{"formula": "C4H6N10", "sg": "P2_1/c, monoclinic", "xc": "r²SCAN+rVV10", "ρ [g cm⁻³]": 1.83}
{"formula": "Rh5TiZr6", "sg": "Immm, orthorhombic", "xc": "r2SCAN", "Vzz(Ti) [×10²¹ V/m²]": -0.46, "EFG asymmetry (Ti)": 0.49, "magnitude of the Ti quadrupole coupling constant [MHz]": 2.73, "highest NQR transition frequency for Ti [MHz]": 0.572}
{"formula": "Pd4Au2Ga", "sg": "P1", "xc": "r2SCAN", "V/N [Å³/atom]": 15.7}
{"formula": "niobium tetrabromide (NbBr4)", "sg": "C2/m, monoclinic", "xc": "r²SCAN+rVV10", "avg. Bader charge (Nb) [e]": 1.87, "avg. Bader charge (Br) [e]": -0.47}
{"formula": "AlInMgS4", "sg": "I-4, tetragonal", "xc": "r2SCAN", "average QTAIM atomic volume of Mg [Å3]": 6.4, "average QTAIM atomic volume of In [Å3]": 18.8, "average QTAIM atomic volume of Al [Å3]": 5.2, "average QTAIM atomic volume of S [Å3]": 34.5}
{"formula": "SnIr2Zr2", "sg": "P4/mbm, tetragonal", "xc": "r2SCAN", "Zr 4d electron count per atom (filled states)": 3.0, "centroid of the occupied Zr 4d PDOS (EF = 0) [eV]": -2.89, "Ir 5d electron count per atom (filled states)": 8.0, "centroid of the occupied Ir 5d PDOS (EF = 0) [eV]": -2.95, "Sn 5s electron count per atom (filled states)": 1.4, "centroid of the occupied Sn 5s PDOS (EF = 0) [eV]": -7.84}
{"formula": "C7H7MgNO6", "sg": "C2/c, monoclinic", "xc": "r²SCAN + spin-orbit coupling", "spin splitting of the valence band [meV]": 0.00, "linear-in-k valence-band spin-splitting parameter [eV Å]": 0.00, "conduction-band spin splitting Δc [meV]": 0.00, "linear spin-splitting coefficient of the conduction band [eV Å]": 0.00}
{"formula": "Ga2AgIr2", "sg": "P4/mbm, tetragonal", "xc": "r2SCAN", "formation energy [eV/atom]": -0.27}
{"formula": "ZrPbLi2F8", "sg": "I-4, tetragonal", "xc": "r2SCAN", "valence-band separation Ev1 − Ev2 [eV]": 1.30}
{"formula": "Ru5NiTa6", "sg": "Immm, orthorhombic", "xc": "r2SCAN", "lightness (L*)": 78, "CIELAB a*": 1, "CIELAB b* (+ yellow, − blue)": -3, "colour coordinate C* (CIELAB)": 3}
{"formula": "CrCu2Na2S4", "sg": "Cm, monoclinic", "xc": "r2SCAN", "magnetic moment at the Cr site [Bohr magnetons]": 2.62}
{"formula": "InVIr2", "sg": "P4/mmm, tetragonal", "xc": "r2SCAN", "ωp [eV]": 4.43, "vF,rms [×10⁵ m/s]": 5.19, "ρ0 × λ [×10⁻¹⁶ Ω m²]": 14.1, "lowest Drude plasma frequency [eV]": 4.03, "ωp,max [eV]": 5.13, "product of resistivity and electron mean free path along the most favourable axis [×10⁻¹⁶ Ω m²]": 10.9}